First-principles data

We ran r²SCAN on Hf₃Ti₂S₁₀ [C2/m] (remark: doubtful: it includes the strain energy of another functional's geometry) and found that its enthalpy of formation is -1.69 eV/atom.